[GGA-PBEsol] amorphous SiO2 with 4.1 OH per nm², band of the C-H stretch of CH bonded to two C and Ru (4 modes per cell) at the reacting site before the step O-H* + O-Ru(EtCp)* → (O)2Ru* + EtCpH (earlier: Ru(EtCp)(dmpd) binds at O-H and loses dmpd as Hdmpd; dmpd = 2,4-dimethylpentadienyl), 1.5 nm² cell (remark: not checked against measurements; one small patch, and a learned potential made the glass): infrared intensity (per cell, field normal to the surface) = 3.8 km/mol
[r²SCAN+rVV10] O-covered Mo(110) (2×1, 0.5 ML, threefold hollows), band of the symmetric C-H stretch of CH3 bonded to Si (3 modes per cell) at the reacting site after the step SiMe3(NMe2) → SiMe3* + NMe2*, cell area 1.1 nm² (remark: not checked against measurements; the product may have lower forms): infrared intensity (per cell, field normal to the surface) = 9.0 km/mol
[GGA-PBEsol] GaN(10-10), with one NH2 on each top Ga and one H on each top N, band of the antisymmetric Si-C stretch of CH3 bonded to Si (mixed with the rock of CH3 bonded to Si; 2 modes per cell) at the reacting site after the step N-H* + SiMe3(NMe2) → N-SiMe3* + HNMe2, 1.0 nm² cell (remark: not checked against measurements; another conformer than in r2SCAN+rVV10; the product may have lower forms): infrared intensity (per cell, field normal to the surface) = 1.9 km/mol
[r²SCAN+rVV10] Ge(100)-(2×1):H with one H bonded to each Ge of every dimer, band of the C-H stretch of CH2 bonded to C and N (the higher in wavenumber of 2 such; one mode per cell) at the reacting site after the step Ge-H* + Hf(NEtMe)4 → Ge-NEtMe* + HfH(NEtMe)3, cell area 1.3 nm² (remark: not checked against measurements; the product may have lower forms): infrared intensity (per cell, field normal to the surface) = 5.0 km/mol
[GGA-PBEsol] Si0.5Ge0.5(100) with OH at each dimer's Si site and H at its Ge site, arranged on alternate sides of the dimer row, band of the O-H stretch of OH bonded to Si (2 modes per cell) at the reacting site before the step O-H* + Hf(NMe2)4 → O-Hf(NMe2)3* + HNMe2, cell area 1.2 nm² (remark: not checked against measurements; one random arrangement of the alloy; rough, from few k-points): infrared intensity (per cell, summed over both in-plane directions) = 130 km/mol
[r²SCAN+rVV10] Si (001) (2×1 phase, H-capped elsewhere), band of the symmetric Ge-H stretch of GeH3 bonded to Ge (one mode per cell) at the reacting site after the step Ge2H6(g) → Ge2H5* + H* (at the two atoms of one dimer (bare Si and bare Ge)), cell area 2.4 nm² (remark: not checked against measurements; the product may have lower forms): infrared intensity (per cell, field normal to the surface) = 1.3 km/mol
[rev-vdW-DF2] aminated monoclinic HfO2(001), with 3.8 bridging NH2 and 3.8 bridging OH per nm², band of the Mo-Cl stretch of Cl bonded to Mo (mixed with the skeletal bend at Hf bonded to N and six O; one mode per cell) at the reacting site after the step N-H* + MoO2Cl2 → N-MoO2Cl* + HCl, 1.1 nm² cell (remark: not checked against measurements; the product may have lower forms; less sure, as it couples to atoms that were held): infrared intensity (per cell, field normal to the surface) = 25 km/mol
[GGA-PBEsol] amorphous InGaZnO4 with a surface OH density of 6.9 nm⁻², band of the Ga-O stretch of O bonded to Ga and Si (one mode per cell) at the reacting site before the step O-SiH2(NEt2)* + H2O → O-SiH2(OH)* + HNEt2 (earlier: SiH2(NEt2)2 binds at O-H and loses NEt2 as HNEt2), cell area 1.2 nm² (remark: not checked against measurements; one small patch, and a learned potential made the glass): infrared intensity (per cell, field normal to the surface) = 11 km/mol
[GGA-PBEsol] bare Ru(0001) surface, band of the antisymmetric C-H stretch of CH3 bonded to C (4 modes per cell) at the reacting site before the step ZnEt* → Zn* + Et* (earlier: ZnEt2 dissociates at its bond to Et), cell area 1.0 nm² (remark: not checked against measurements): infrared intensity (per cell, field normal to the surface) = 9.1 km/mol
[GGA-PBEsol] β-Si3N4(0001) with 6.0 NH2 and 6.0 NH per nm², band of the N-H stretch of weakly hydrogen-bonded NH bonded to Hf and Si (one mode per cell) at the reacting site before the step N-Hf(NH2)(NEtMe)2* + NH3 → N-Hf(NH2)2(NEtMe)* + HNEtMe (earlier: Hf(NEtMe)4 binds at N-H and loses NEtMe as HNEtMe, then NH3 replaces the grafted group's NEtMe with NH2, releasing HNEtMe), 1.5 nm² cell (remark: not checked against measurements; rough, from few k-points): infrared intensity (per cell, summed over both in-plane directions) = 72 km/mol
[rev-vdW-DF2] bare Rh(111), band of the rock of CH3 bonded to In (the 2nd highest in wavenumber of 3 such; one mode per cell) at the reacting site after the step InMe3 → InMe2* + Me*, 1.0 nm² cell (remark: not checked against measurements; the product may have lower forms): infrared intensity (per cell, field normal to the surface) = 0.0 km/mol
[GGA-PBEsol] hydroxylated α-Al2O3(0001) with a bridging OH density of 15.3 nm⁻², band of the rock of CH2 bonded to C and Zn (one mode per cell) at the reacting site after the step O-SiMe3* + ZnEt2 → O-ZnEt* + SiMe3Et (earlier: SiMe3(NMe2) binds at O-H and loses NMe2 as HNMe2), cell area 1.4 nm² (remark: not checked against measurements; another conformer than in r2SCAN+rVV10; the product may have lower forms): infrared intensity (per cell, field normal to the surface) = 1.5 km/mol